- CuAu-I GaAlAs2, lead incorporated on the gallium sublattice, alloy with an ordered atomic arrangement: HSE06 hybrid DFT (remark: spin-orbit coupling matters here, and is left out; this method missed its lab check) transition level ε(0/+) measured from the VBM 1.36 eV, transition level ε(0/+) measured down from the CBM 0.48 eV, transition level ε(-/0) measured from the VBM 1.68 eV, transition level ε(-/0) measured down from the CBM 0.17 eV
- C interstitial within a freestanding 2H-MoSe2 monolayer: dielectric-dependent range-separated hybrid r²SCAN (remark: such values missed their lab check) transition level ε(+/2+) measured from the VBM -0.09 eV, transition level ε(+/2+) measured down from the CBM 2.52 eV, ε(+2/+1) − E_vac -6.07 eV
- InAl7N8 (Cm), Ir on Al's site, an ordered alloy, on the 4b site with 4 N neighbours at a mean 1.90 Å: r²SCAN with HSE06 band edges (remark: spin-orbit coupling matters here, and is left out; less sure for a partly filled d or f shell; the host's gap may be too narrow) transition level ε(2-/-) measured from the VBM 3.88 eV, transition level ε(2-/-) measured down from the CBM 0.65 eV
- α-Ge, substitutional bromine atom: r²SCAN with HSE06 band edges (remark: an unsure finite-size correction; not converged with the cell's size; spin-orbit coupling matters here, and is left out; this method missed its lab check) transition level ε(-/0) measured from the VBM 0.69 eV, transition level ε(-/0) measured down from the CBM 0.07 eV
- 1T-HfS2, phosphorus interstitial: DD-RSH-CAM (remark: a lower state may be missing; the guest may have taken a host atom's site; this method missed its lab check) transition level ε(-/3+) measured from the VBM 1.63 eV, transition level ε(-/3+) measured down from the CBM 0.41 eV
- same-plane divacancy V_2Se in freestanding 1L-SnSe (puckered phase): rev-vdW-DF2 (remark: such values missed their lab check) transition level ε(0/+) measured from the VBM 0.19 eV, transition level ε(0/+) measured down from the CBM 0.82 eV, ε(+1/0) − E_vac -4.34 eV
- zinc-blende InP (F-43m), Ge on In's site: HSE06 + a hydrogenic model with r²SCAN's band mass (remark: this method missed its lab check) transition level ε(0/+) measured from the VBM 1.42 eV, transition level ε(0/+) measured down from the CBM 0.00 eV
- N on O's site in amorphous InGaZnO4, at an O site originally bonded to Ga at 1.93 Å, Zn at 1.95 Å, Ga at 1.97 Å: HSE06 hybrid DFT (remark: a learned potential made the glass; not checked against measurements, and a related check on crystals missed; one site in one model; includes a lasting rearrangement of the glass) transition level ε(-/+) measured from the VBM 2.02 eV
- In3AlAs4 (P-43m), copper interstitial, alloy with an ordered atomic arrangement: r²SCAN+rVV10 with HSE06 band edges + a hydrogenic model with r²SCAN's band mass (remark: a lower state may be missing; spin-orbit coupling matters here, and is left out; less sure for a partly filled d or f shell) transition level ε(0/+) measured from the VBM 1.03 eV, transition level ε(0/+) measured down from the CBM 0.00 eV
- argutite (GeO2), yttrium incorporated on the germanium sublattice, most stable configuration of each charge state: DD-r²SCAN (remark: not checked against measurements) transition level ε(0/+) measured from the VBM 0.76 eV, pressure coefficient of the (+1/0) transition level relative to the valence band maximum -5 meV/GPa, pressure coefficient of the (+1/0) transition level relative to the conduction band, as depth below the CBM 58 meV/GPa
- LiNbO3-type LiTaO3, fluorine incorporated on the oxygen sublattice: r²SCAN with HSE06 band edges + a polaron self-interaction correction (remark: the host's gap is unsure; this method missed its lab check) transition level ε(0/+) measured from the VBM 4.92 eV, transition level ε(0/+) measured down from the CBM 0.52 eV
- Sb on In's site in free-standing monolayer InSe: dielectric-dependent range-separated hybrid r²SCAN (remark: such values missed their lab check) transition level ε(-/0) measured from the VBM 2.74 eV, transition level ε(-/0) measured down from the CBM 0.43 eV, ε(0/-1) − E_vac -4.20 eV, transition level ε(2-/-) measured from the VBM 3.34 eV, transition level ε(2-/-) measured down from the CBM -0.16 eV, ε(-1/-2) − E_vac -3.60 eV
- α-Al2O3 (R-3c), Co on Al's site, in its lowest form at each charge: r2SCAN meta-GGA (remark: not checked against measurements) transition level ε(0/+) measured from the VBM 0.83 eV, pressure coefficient of the (+1/0) transition level relative to the valence band maximum -1 meV/GPa, pressure coefficient of the (+1/0) transition level relative to the conduction band, as depth below the CBM 51 meV/GPa
- 4H-SiC (P63mc), pair made of boron incorporated on the carbon sublattice and fluorine incorporated on the carbon sublattice, most stable configuration of each charge state: r2SCAN meta-GGA (remark: its two charges lie on unlike sites or axes; not checked against measurements) transition level ε(0/2+) measured from the VBM 1.06 eV, pressure coefficient of the (+2/0) transition level relative to the valence band maximum -1 meV/GPa, pressure coefficient of the (+2/0) transition level relative to the conduction band, as depth below the CBM 3 meV/GPa
- wurtzite GaN (P63mc), ruthenium interstitial: DD-RSH-CAM (remark: a lower state may be missing; less sure for a partly filled d or f shell; a charge may not be stable; this method missed its lab check) transition level ε(+/2+) measured from the VBM 3.00 eV, transition level ε(+/2+) measured down from the CBM 0.63 eV, transition level ε(0/+) measured from the VBM 3.17 eV, transition level ε(0/+) measured down from the CBM 0.47 eV, transition level ε(-/0) measured from the VBM 3.57 eV, transition level ε(-/0) measured down from the CBM 0.06 eV
- wurtzite BeO (P63mc), F on O's site next to interstitial H, in its lowest form at each charge: HSE06 hybrid DFT (remark: not checked against measurements) transition level ε(2-/0) measured from the VBM 8.54 eV, pressure coefficient of the (0/-2) transition level relative to the valence band maximum 23 meV/GPa, pressure coefficient of the (0/-2) transition level relative to the conduction band, as depth below the CBM 27 meV/GPa
- zinc-blende GeSi (F-43m), niobium incorporated on the germanium sublattice: r²SCAN with HSE06 band edges (remark: less sure for a partly filled d or f shell; a charge may not be stable) transition level ε(0/+) measured from the VBM 0.21 eV, transition level ε(0/+) measured down from the CBM 0.88 eV, transition level ε(-/0) measured from the VBM 0.38 eV, transition level ε(-/0) measured down from the CBM 0.71 eV
- beta-Si3N4 (P63/m), Mg on Si's site, net spin 1 μB at charge -1 and 0 μB at charge -2: HISS (remark: this method missed its lab check) transition level ε(2-/-) measured from the VBM 1.89 eV, transition level ε(2-/-) measured down from the CBM 4.73 eV
- Ir on W's site in free-standing monolayer 2H-WS2: dielectric-dependent range-separated hybrid r²SCAN (remark: a charge is only barely stable; such values missed their lab check) transition level ε(+/2+) measured from the VBM 0.07 eV, transition level ε(+/2+) measured down from the CBM 2.86 eV, ε(+2/+1) − E_vac -6.36 eV
- C (Fd-3m), nitrogen interstitial: G0W0@r²SCAN + r²SCAN relaxation energies (remark: a lower state may be missing; the host's gap may be too narrow; not converged with the cell's size; not checked against measurements) transition level ε(0/+) measured from the VBM 0.99 eV, transition level ε(-/0) measured from the VBM 4.35 eV
- monoclinic HfO2 (P21/c), pair made of nitrogen incorporated on the oxygen sublattice and the hydrogen interstitial, O site with 3 Hf ligands, mean bond length 2.08 Å, net spin moment 1 μB when the charge is +1 and 0 μB when it is 0: DD-r²SCAN (remark: one charge is never the lowest (negative U)) transition level ε(0/+) measured from the VBM 1.67 eV, transition level ε(0/+) measured down from the CBM 4.91 eV
- excess Mo atom in non-crystalline La2O3, mean over the most stable site of each cell: HSE06 on r²SCAN geometries (remark: not checked against measurements; a learned potential made the glass; this method may prefer other sites) transition level ε(5+/6+) measured from the VBM 2.02 eV, transition level ε(4+/5+) measured from the VBM 2.53 eV, transition level ε(3+/4+) measured from the VBM 2.83 eV
- 3C-GaP, sulfur incorporated on the phosphorus sublattice: DD-RSH-CAM (remark: a less sure level; may be too deep; this method missed its lab check) transition level ε(0/+) measured from the VBM 2.20 eV, transition level ε(0/+) measured down from the CBM 0.12 eV; vs experiment: GaP (zincblende, F-43m): defect level below the conduction band 0.107 eV (for S, donor, P site)
- Al adatom on free-standing monolayer 2H-MoTe2: HSE06 hybrid DFT (remark: the defect holds the carrier little better than the perfect sheet does; such values missed their lab check) transition level ε(-/0) measured from the VBM 1.46 eV, transition level ε(-/0) measured down from the CBM 0.11 eV, ε(0/-1) − E_vac -3.76 eV